With PBEsol, we obtain for intermetallic BaEu4Li (space group P4/mmm) a ρ_calc of 5.446 g/cm^3, a mean nearest-neighbour distance of 3.596 angstrom, a lattice parameter a of 3.915 angstrom, a c-axis lattice parameter of 14.96 angstrom and an avg. NN distance at the Li site (12 neighbors) of 3.570 angstrom. Calculations on Pb2STe (space group R-3m) with PBEsol yield a ρ_calc of 8.131 g/cm^3, a mean nearest-neighbour distance of 3.033 angstrom, a lattice parameter a of 4.363 angstrom, a c-axis lattice parameter of 21.34 angstrom and an avg. NN distance at the Pb site (6 neighbors) of 3.087 angstrom. Calculations on Sr2Ag2CoO2S2 (space group I4/mmm) with PBEsol yield a ρ_calc of 6.158 g/cm^3, a mean nearest-neighbour distance of 2.412 angstrom, a lattice parameter a of 3.907 angstrom, a c-axis lattice parameter of 19.29 angstrom and an avg. NN distance at the Ag site (4 neighbors) of 2.668 angstrom. With r2SCAN, we obtain for SrSbAs2 (space group C2/m) a ρ_calc of 5.207 g/cm^3, a mean nearest-neighbour distance of 2.677 angstrom, a lattice parameter a of 12.48 angstrom, a unit-cell edge length b of 8.131 angstrom, a c-axis lattice parameter of 4.895 angstrom and a conventional-cell β of 112.7 degrees. With r2SCAN, we obtain for titanium hafnium boride (TiHf2B6) (space group P6/mmm) a ρ_calc of 9.158 g/cm^3, a mean nearest-neighbour distance of 2.005 angstrom, a lattice parameter a of 5.369 angstrom, a c-axis lattice parameter of 3.411 angstrom and an avg. NN distance at the Ti site (12 neighbors) of 2.458 angstrom. With r2SCAN, we obtain for scandium tungsten boride (ScWB2) (space group Amm2) a ρ_calc of 9.167 g/cm^3, a mean nearest-neighbour distance of 2.099 angstrom, a lattice parameter a of 3.095 angstrom, a unit-cell edge length b of 3.260 angstrom, a c-axis lattice parameter of 8.991 angstrom and an avg. NN distance at the W site (6 neighbors) of 2.337 angstrom. Measurements on Zr (P6/mmm) find a density of 6.59 g/cm³ (ω) and a = 5.036, c = 3.109 Å (ω, 298 K, metastable, recovered from high pressure). Calculations on ω-Zr (space group P6/mmm) with r2SCAN yield a ρ_calc of 6.547 g/cm^3, a mean nearest-neighbour distance of 2.992 angstrom, a lattice parameter a of 5.039 angstrom, a c-axis lattice parameter of 3.157 angstrom and a mean first-shell distance at the Zr site of 3.217 angstrom. With r2SCAN, we obtain for Z-phase TaCrN (space group P4/nmm) a ρ_calc of 12.40 g/cm^3, a mean nearest-neighbour distance of 2.099 angstrom, a lattice parameter a of 2.996 angstrom, a c-axis lattice parameter of 7.371 angstrom and an avg. NN distance at the Ta site (5 neighbors) of 2.181 angstrom.